First-principles data

Q: What does r2SCAN+rVV10 shifted to the HSE06 gap give for C₁₁H₁₁CdN₃O₈ (P-1, triclinic)?
A: The refractive index at 589 nm in a direction 46° from the a axis is 1.57, the index of refraction at 589 nm for light polarized 45° from the c-axis is 1.89 and the refractive index at 589 nm in a direction 34° from the b axis is 1.93.